First-principles data

crystal; symmetry; system; method; remark; result
AlSc5GaN7; Cm; -; PBEsol; -; directionally averaged hole effective mass (harmonic mean) 0.455 m0
AgCuZrS3; Cmcm; -; PBE; doubtful; directionally averaged hole effective mass (harmonic mean) 0.522 m0
MgZn3O4; P3m1; (0001) in-plane biaxial strain of -1.2%; PBEsol; doubtful: the differences between the cells may be largely numerical noise or rounding; directionally averaged hole effective mass (harmonic mean) 0.715 m0
ScIn2AlO6; R3; ε_[0001] = -1%, uniaxial; RPBE; doubtful; directionally averaged hole effective mass (harmonic mean) 2.988 m0
Mo2SeS3; -; two-dimensional crystal, -1.2% uniaxial strain along the shortest lattice vector; PBEsol; -; "directionally averaged hole effective mass (harmonic mean) 0.617 m0; E_strain 1.875 meV per atom; σ_2D (uniaxial, tensile positive) -1.631 N/m"
Sn2CoTaO6; Fm-3m; -; PBEsol; -; directionally averaged hole effective mass (harmonic mean) 1.043 m0
InBN2; Cm; -; r2SCAN; -; directionally averaged hole effective mass (harmonic mean) 0.409 m0
ScCu2GaO4; P-3m1; +3% biaxial strain in the (0001) plane; PBEsol; -; "directionally averaged hole effective mass (harmonic mean) 2.870 m0; E_strain 14.41 meV per atom; direction-averaged in-plane stress σ_ip (positive for tension) 6.512 GPa"
NaBiTe2; Fdd2; -; r2SCAN; doubtful; directionally averaged hole effective mass (harmonic mean) 0.384 m0
CuAu-ordered Ga2PAs; -; -; PBE; -; directionally averaged hole effective mass (harmonic mean) 0.120 m0
HfGeTi2O8; Pmm2; -; r²SCAN+rVV10; -; directionally averaged hole effective mass (harmonic mean) 2.170 m0
ZrSiC2; P63mc; -; PBEsol; -; directionally averaged hole effective mass (harmonic mean) 0.212 m0
In2Ga2SeTe3; Fmm2; (100) in-plane biaxial strain of +1.5%; r²SCAN+rVV10; -; directionally averaged hole effective mass (harmonic mean) 0.377 m0
ZrSi3O8; C2/m; -; revTPSS; -; directionally averaged hole effective mass (harmonic mean) 1.574 m0
GeSSe; C2; atomic ordering with C2 symmetry; PBEsol; -; "directionally averaged hole effective mass (harmonic mean) 0.525 m0; energy relative to the I212121 ordering 1.522 meV per atom"
SnSi3O8; Imm2; -; PBEsol; -; "directionally averaged hole effective mass (harmonic mean) 1.341 m0; energy relative to the Cmmm ordering 5.408 meV per atom"
Zr3Si3N8; Pm; -; PBE; doubtful; directionally averaged hole effective mass (harmonic mean) 1.695 m0
cubic perovskite BaTiO3; -; (001) in-plane biaxial strain of +3%; PBEsol+U; -; "directionally averaged hole effective mass (harmonic mean) 1.125 m0; E_strain 22.17 meV per atom; direction-averaged in-plane stress σ_ip (positive for tension) 8.945 GPa"
CsLiPb2Cl6; P4/mmm; external pressure of 1.5 GPa; LDA; -; directionally averaged hole effective mass (harmonic mean) 0.308 m0
Ga4InAs5; R3m; -; LAK; -; directionally averaged hole effective mass (harmonic mean) 0.138 m0
Ba2ZrTiO6; Amm2; (001) in-plane biaxial strain of +1.5%; PBE; -; directionally averaged hole effective mass (harmonic mean) 1.302 m0
BiSbSeTe2; -; sheet; PBEsol; -; directionally averaged hole effective mass (harmonic mean) 0.294 m0
Be4I5Br3; P1; at 1.5 GPa; PBE+D3(BJ); doubtful; directionally averaged hole effective mass (harmonic mean) 0.879 m0
SrCa3Zn2N4; Amm2; +1.5% (001) biaxial strain, out-of-plane dimension fixed; LDA; -; directionally averaged hole effective mass (harmonic mean) 0.769 m0